Q: What does r²SCAN give for the Sc-Ru-Al compound Sc2RuAl3 in P63/mmc, no. 194?
A: The density ρ is 4.38 g cm⁻³, the formation energy with respect to competing phases is -57 meV/atom, the atomisation energy per atom is 4.89 eV atom⁻¹ and the electronic density of states at the Fermi level N(E_F) is 0.64 per eV per atom.

Task: estimate the r²SCAN result for the barium yttrium copper selenide BaYCuSe3 in Pnma, no. 62.
Answer: density ρ 5.42 g cm⁻³, formation energy with respect to competing phases 34 meV/atom and atomisation energy per atom 4.75 eV atom⁻¹